Simulation summary

B trapped at a vacancy of Si in TiSi2 (Cmcm) (the lowest of the inequivalent Si sites, B next to 2 Si and 6 Ti) was studied in r2SCAN+rVV10 on rescaled r2SCAN geometries (remark: not checked against measurements), where its binding energy of interstitial boron to the vacancy excluding ZPE (positive for attraction) equals 2.79 eV and its vacancy trap binding energy for the boron interstitial (attraction positive, r2SCAN ZPVE included) equals 2.84 eV.

Within r²SCAN, one B atom captured by the C monovacancy in Ti2CN (I4_1/amd) (B at a site neighboring 6 Ti) (remark: not checked against measurements; the lone vacancy reconstructs, with one N atom moved from its own site to a site of C) is found to have a binding energy of interstitial boron to the vacancy excluding ZPE (positive for attraction) of 3.97 eV and a vacancy trapping energy of interstitial boron with zero-point correction (positive when trapping is favorable) of 4.00 eV.

Within r²SCAN, one B atom captured by the Al monovacancy in vanadium aluminum carbide (P6_3/mmc) (boron with 6 V and 6 Al in its coordination shell) (remark: not checked against measurements) is found to have a binding energy of interstitial boron to the vacancy excluding ZPE (positive for attraction) of 2.61 eV and a vacancy trapping energy of interstitial boron with zero-point correction (positive when trapping is favorable) of 2.68 eV.

Within PBEsol on rescaled r2SCAN geometries, one B atom captured by the Si monovacancy in dinickel silicide (Pnma) (B at a site neighboring 9 Ni) (remark: not checked against measurements) is found to have a binding energy of interstitial boron to the vacancy excluding ZPE (positive for attraction) of 3.04 eV and a vacancy trap binding energy for the boron interstitial (attraction positive, r2SCAN ZPVE included) of 3.09 eV.